Simulation summary

1. AgIn (P3m1), -0.8% uniaxial strain along [0001]: SCAN (remark: doubtful) electronic density of states near the Fermi level (within about 0.2 eV) 0.297 states/eV per atom